Computed values

r2SCAN+rVV10 gives Al3SnGeSb3 (R3m) a magnetic moment per atom of 0.00 Bohr magnetons per atom. r2SCAN+rVV10, for the best-conducting or the mean polarisation gives NaSc3S4 (No. 186) (remark: above a zero of ε1 at 0.24 eV that is too damped to count) a lowest plasmon energy for the most conductive or the average polarisation of 18.68 eV. r2SCAN meta-GGA gives Ni4SiB (No. 62) a crystal density of 7.81 g/cm³, an energy relative to competing phases of 24 meV per atom, a cohesive energy per atom of 5.31 eV atom⁻¹ and a density of states at the Fermi level of 0.49 per eV per atom. r2SCAN meta-GGA predicts that Ta2O3(SeO3)2 (No. 12) has an optical dielectric constant of 3.89.